According to rev-vdW-DF2, Co(iPr-amd)2 adsorbed on Co/Si-terminated CoSi(100) precovered with 20.5 Co per nm² (1.56 nm² cell, iPr-amd: N,N'-diisopropylacetamidinate) has a shortest Co-Co bond length at the adsorbate/surface interface of 2.32 angstrom, a d(N_ads–Co_surf), shortest of 1.92 angstrom, a max. C-C bond length (adsorbate) of 1.54 angstrom, a longest intra-adsorbate C-N bond length of 1.50 angstrom and a longest intra-adsorbate Co-N bond length of 2.04 angstrom.

According to rev-vdW-DF2, CoCl(ads) on (Al,Co)-terminated CoAl(110) with Cl preadsorbed at 6.6 nm⁻² (0.91 nm² of surface per periodic cell) has a shortest Co-Co bond length at the adsorbate/surface interface of 2.25 angstrom, a d(Co_ads–Al_surf), shortest of 2.55 angstrom and a r(Co–Cl) within the adsorbate of 2.09 angstrom.